exchange reaction TiBr4(g) + TiCl4(g) → TiBr3Cl(g) + TiBrCl3(g) by transition-state theory with Eckart tunneling on ωB97M-V//ωB97X-D3(BJ) (remark: not checked against measurements) → log10 rate constant (cm3 molecule-1 s-1, 100 °C, high-P limit) -17.2, log10 rate constant (cm3 molecule-1 s-1, 200 °C, high-P limit) -16.7, log10 rate constant (cm3 molecule-1 s-1, 300 °C, high-P limit) -16.4, log10 rate constant (cm3 molecule-1 s-1, 400 °C, high-P limit) -16.2
exchange reaction BH(CH3)2(g) + SiH4(g) → BH2CH3(g) + SiH3CH3(g) by transition-state theory with Eckart tunneling on ωB97M-V//ωB97X-D3(BJ) (remark: not checked against measurements) → log10 rate constant (cm3 molecule-1 s-1, 100 °C, high-P limit) -27.9, log10 rate constant (cm3 molecule-1 s-1, 200 °C, high-P limit) -25.0, log10 rate constant (cm3 molecule-1 s-1, 300 °C, high-P limit) -23.0, log10 rate constant (cm3 molecule-1 s-1, 400 °C, high-P limit) -21.6
gas-phase reaction Ru(tmm)(CO)2 + C6H5OH → RuH(OC6H5)(tmm)(CO)2, second reactant: a molecular model of a phenolic hydroxyl; surface modeled: an oxidised carbon mask, or a resist; tmm: trimethylenemethane by transition-state theory with Eckart tunneling on PW6B95-D3(BJ)//ωB97X-D3(BJ) (remark: not checked against measurements; in ωB97M-V at 300 °C it's limited by the product's own Gibbs energy, so only an upper bound; a species has a lower, rearranged form; a lower saddle may exist; needs a change of spin, so may be far slower; the path was sought to a higher form of the product, so it may be slower; a species is a high-lying triplet, not what would really form) → log10 k (k in cm³ molecule⁻¹ s⁻¹, 100 °C, singlet path, high-pressure limit) -34.0, log10 k (k in cm³ molecule⁻¹ s⁻¹, 200 °C, singlet path, high-pressure limit) -29.7, log10 k (k in cm³ molecule⁻¹ s⁻¹, 300 °C, singlet path, high-pressure limit) -26.9, log10 k (k in cm³ molecule⁻¹ s⁻¹, 400 °C, singlet path, high-pressure limit) -24.9
gas-phase ligand exchange MoCp2Cl2 + Al(CH3)3 → Mo(CH3)Cp2Cl + Al(CH3)2Cl by transition-state theory with Eckart tunneling on r2SCAN-D4//ωB97X-D3(BJ) (remark: not checked against measurements; spin-contaminated; a far lower saddle may exist; another path may be far faster) → log10 rate constant (cm3 molecule-1 s-1, 100 °C, high-P limit) -18.6, log10 rate constant (cm3 molecule-1 s-1, 200 °C, high-P limit) -18.0, log10 rate constant (cm3 molecule-1 s-1, 300 °C, high-P limit) -17.5, log10 rate constant (cm3 molecule-1 s-1, 400 °C, high-P limit) -17.2
gas-phase reaction Si(CH3)2(N(CH3)2)2 + Si(NH2)(OSiH3)3 → Si(CH3)2(NH2)(N(CH3)2) + Si(OSiH3)3(N(CH3)2), second reactant: a molecular model of an amino group on oxide; surface modeled: silicon oxynitride by transition-state theory with Eckart tunneling on r2SCAN-D4//ωB97X-D3(BJ) (remark: not checked against measurements; part of the path wasn't followed, so the barrier may be higher) → log10 rate constant (cm3 molecule-1 s-1, 100 °C, high-P limit) -34.1, log10 rate constant (cm3 molecule-1 s-1, 200 °C, high-P limit) -31.1, log10 rate constant (cm3 molecule-1 s-1, 300 °C, high-P limit) -29.1, log10 rate constant (cm3 molecule-1 s-1, 400 °C, high-P limit) -27.6
the gas-phase oxidative addition RhH(PF3)3 + HCl → RhH2Cl(PF3)3 by transition-state theory with Eckart tunneling on r2SCAN-D4//ωB97X-D3(BJ) (remark: the same calculation in ωB97M-V missed its lab check on rates; may be far slower at low pressure) → log10 rate constant (cm3 molecule-1 s-1, 100 °C, high-P limit) -13.5, log10 rate constant (cm3 molecule-1 s-1, 200 °C, high-P limit) -13.5, log10 rate constant (cm3 molecule-1 s-1, 300 °C, high-P limit) -13.4, log10 rate constant (cm3 molecule-1 s-1, 400 °C, high-P limit) -13.4
insertion SiCl(CH3)3(g) + SiHCl(g) → CH3SiHClSiCl(CH3)CH3(g) by transition-state theory with Eckart tunneling on PW6B95-D3(BJ)//ωB97X-D3(BJ) (remark: the same calculation in ωB97M-V missed its lab check on rates; may be far slower at low pressure) → log10 rate constant (cm3 molecule-1 s-1, 100 °C, high-P limit) -22.6, log10 rate constant (cm3 molecule-1 s-1, 200 °C, high-P limit) -21.0, log10 rate constant (cm3 molecule-1 s-1, 300 °C, high-P limit) -19.9, log10 rate constant (cm3 molecule-1 s-1, 400 °C, high-P limit) -19.2
the gas-phase ligand exchange WBr5 + SiH2Cl2 → WBr4Cl + SiH2BrCl by transition-state theory with Eckart tunneling on ωB97M-V//ωB97X-D3(BJ) (remark: not checked against measurements; strong spin-orbit coupling is left out) → log10 rate constant (cm3 molecule-1 s-1, 100 °C, high-P limit) -25.2, log10 rate constant (cm3 molecule-1 s-1, 200 °C, high-P limit) -23.2, log10 rate constant (cm3 molecule-1 s-1, 300 °C, high-P limit) -21.9, log10 rate constant (cm3 molecule-1 s-1, 400 °C, high-P limit) -20.9